First-principles data

r2SCAN+rVV10 gives AgHg$_{2}$Br$_{6}$ in C2/c, #15 a net spin moment of 0.00 μB/atom.

r2SCAN predicts that Ta$_{6}$NbFe$_{5}$ in Immm, #71 has a net spin moment of 0.37 μB/atom.

r2SCAN+rVV10 gives FeIn$_{2}$Te$_{4}$ in I-42m, #121 a net spin moment of 0.00 μB/atom.

r2SCAN gives LiCe$_{4}$Ge$_{4}$ in Pnma, #62 a net spin moment of 0.55 μB/atom.

r2SCAN predicts that ZrCrMn in Pm, #6 has a net spin moment of 0.01 μB/atom.

r2SCAN predicts that Zr$_{3}$FePd$_{12}$ in P4/mmm, #123 has a net spin moment of 0.00 μB/atom.

r2SCAN predicts that CaZn$_{2}$(O$_{2}$)(PO$_{4}$)$_{2}$ in Pbcn, #60 has a net spin moment of 0.00 μB/atom.

r2SCAN gives Gd$_{3}$Pd$_{2}$ in P2$_{1}$/c, #14 a net spin moment of 0.00 μB/atom.

r2SCAN gives Sc4TiZn5 in P4/mmm a net spin moment of 0.00 μB/atom.

r2SCAN predicts that Y$_{3}$Sc$_{3}$IrSi$_{2}$ in P-62m, #189 has a net spin moment of 0.15 μB/atom.

r2SCAN+rVV10 predicts that Y$_{6}$IrAs$_{2}$ in P-62m, #189 has a net spin moment of 0.39 μB/atom.

r2SCAN gives Y$_{2}$GeRuO$_{8}$ in C2, #5 a net spin moment of 0.00 μB/atom.

r2SCAN+U predicts that Ag₃Cl₈U in C222 has a net spin moment of 0.00 μB/atom.

r2SCAN predicts that NiPd$_{6}$In in P4/mmm, #123 has a net spin moment of 0.24 μB/atom.

r2SCAN gives NiMn$_{2}$N$_{2}$ in C2/m, #12 a net spin moment of 0.00 μB/atom.

r2SCAN+U gives m = 5 monophosphate tungsten bronze (W$_{5}$O$_{11}$(PO$_{4}$)$_{2}$) in P2$_{1}$/c, #14 a net spin moment of 0.08 μB/atom.